SrCa7 in Fm-3m | r2SCAN-L | DOS near E_F (about ±0.4 eV) 1.179 states/eV per atom
trigonal Ti2CuAl3 intermetallic in No. 156, neutral aluminum monovacancy (site 2 of 3), 24-atom cell | OFR2 | DOS near E_F (about ±0.4 eV) 0.686 states/eV per atom